Calculated properties

At the r2SCAN+rVV10 level, a C atom (in C13H17HfO; bonded to 3 C and Hf; one of 2 alike) of the adsorbed product of the step N-H* + Hf(MeCp)2Me(OMe) → N-Hf(MeCp)2(OMe)* + CH4 on β-Si3N4 (0001) with surface densities of 6.0 nm⁻² for NH2 and 6.0 nm⁻² for NH (at a coverage of 0.67/nm²) (remark: the product may have lower forms) shows a shortest bond length C-C of 1.41 Å, a longest bond length C-C of 1.49 Å, a bond length C-Hf of 2.63 Å and a height above the adsorbate-free surface's top heavy atom of 3.5 Å.
According to r2SCAN+rVV10, a C atom (in C8H10O2Ru; bonded to 3 C and Ru; one of 2 alike) of the adsorbed product of the step Ru(dmbd)(CO)3 → Ru(dmbd)(CO)2* + CO* (dmbd = 2,3-dimethylbutadiene) on bare W(110) (coverage 0.88 per nm²) (remark: the product may have lower forms) has a shortest bond length C-C of 1.42 Å, a longest bond length C-C of 1.50 Å, a bond length C-Ru of 2.21 Å and a height above the adsorbate-free surface's top heavy atom of 4.1 Å.